Simulation summary

We ran r²SCAN on Ag5GaSn (C2/c, no. 15) and found that its Ag–Ga nearest-neighbor distance is 2.71 Å and its Ag–Sn nearest-neighbor distance is 2.84 Å.
We ran r²SCAN on Ta6CrPt (I4/mmm) and found that its Ta–Cr nearest-neighbor distance is 2.77 Å, its Ta–Pt nearest-neighbor distance is 2.77 Å and its closest Ta–Ta contact distance is 2.81 Å.
We ran r2SCAN+rVV10 on Ca2SnBi4 (I4/mmm, no. 139) and found that its Ca–Bi nearest-neighbor distance is 3.39 Å and its Sn–Bi nearest-neighbor distance is 3.39 Å.
We ran r²SCAN on Y4Ga12Sn (Im-3m) and found that its closest Ga–Ga contact distance is 2.69 Å, its Ga–Sn nearest-neighbor distance is 2.83 Å and its Y–Ga nearest-neighbor distance is 3.10 Å.
When Na2CuZnF6 (P2_1/c, no. 14) is calculated with r²SCAN, the Cu–F nearest-neighbor distance is 1.91 Å, the Zn–F nearest-neighbor distance is 1.93 Å and the Na–F nearest-neighbor distance is 2.27 Å.
We ran r²SCAN on LaAl3Ge3 (R-3) and found that its Al–Ge nearest-neighbor distance is 2.53 Å and its La–Ge nearest-neighbor distance is 3.08 Å.
We ran r2SCAN+rVV10 on Nb3SeIBr3Cl3 (P3m1, no. 156) and found that its Nb–Cl nearest-neighbor distance is 2.42 Å, its Nb–Se nearest-neighbor distance is 2.52 Å, its Nb–Br nearest-neighbor distance is 2.69 Å and its Nb–I nearest-neighbor distance is 2.98 Å.
When Sc6Sb5As (C2/m, no. 12) is calculated with r²SCAN, the Sc–As nearest-neighbor distance is 2.79 Å and the Sc–Sb nearest-neighbor distance is 2.91 Å.
We ran r²SCAN on Zr2Ni (Pnma, no. 62) and found that its Zr–Ni nearest-neighbor distance is 2.54 Å.
When ordered Sr0.75Ca0.25 (Pmmm, no. 47) is calculated with r²SCAN, the closest Sr–Sr contact distance is 4.11 Å and the Sr–Ca nearest-neighbor distance is 4.16 Å.
When NiPtCu (P4/nmm, no. 129) is calculated with r²SCAN, the closest Ni–Ni contact distance is 2.42 Å, the closest Cu–Cu contact distance is 2.49 Å and the Ni–Pt nearest-neighbor distance is 2.61 Å.
We ran r²SCAN on Li2AgTiF8 (Cmmm, no. 65) and found that its Ti–F nearest-neighbor distance is 1.85 Å, its Li–F nearest-neighbor distance is 1.99 Å and its Ag–F nearest-neighbor distance is 2.02 Å.
When La4GeBiN (Cmcm, no. 63) is calculated with r2SCAN+rVV10, the La–N nearest-neighbor distance is 2.38 Å, the La–Ge nearest-neighbor distance is 3.14 Å and the La–Bi nearest-neighbor distance is 3.37 Å.
When Li2AgSbS4 (I-4, no. 82) is calculated with r²SCAN, the Sb–S nearest-neighbor distance is 2.36 Å, the Li–S nearest-neighbor distance is 2.42 Å and the Ag–S nearest-neighbor distance is 2.54 Å.
When antimony sulfate (P2_1/c, no. 14) is calculated with r²SCAN, the S–O nearest-neighbor distance is 1.44 Å and the Sb–O nearest-neighbor distance is 2.03 Å.
When Y5S6 (C2/m, no. 12) is calculated with r²SCAN, the Y–S nearest-neighbor distance is 2.74 Å.